compound; symmetry; case; method; remark; result
HfMoCN; P6̄; -; HSE06; doubtful: it includes the strain energy of another functional's geometry; heat of formation -0.48 eV/atom
scandium aluminum nitride (Sc₃AlN₄); Cmmm; (001) biaxial strain, ε = -0.5%; r2SCAN; -; "longest center-to-vertex distance in the Sc coordination polyhedron 2.259 angstrom; relative change in the (001) interplanar spacing 0.234 %"
half-Heusler TaPtGa; -; -1% axial strain in the [110] direction; PBEsol; -; volume per atom 17.8 Å³/atom
Ga₄Al₄TeSe₇; P3m1; -2% axial strain in the [112̄0] direction; HSE06+D3(BJ); -; "theoretical lowest direct bandgap 1.755 eV; ΔE vs. the undeformed cell 2.978 meV per atom; uniaxial stress (+ tensile, − compressive) -1.992 GPa"